r²SCAN gives Cd₃Se₂S (space group #36) a volume of 27.7 Å³/atom.